Simulation summary

Q: What does LAK give for Ga3P2Bi (P3m1) (at the lattice parameters of Ga3P2Sb)?
A: The mean density of states in a window of roughly ±0.2 eV centred on E_F is 0.064 states/eV per atom.

Task: estimate the rVV10 result for V2CSe2 (R-3m).
Answer: elastic stiffness c33 60.91 GPa, elastic stiffness c44 5.21 GPa and VRH Poisson's ratio 0.304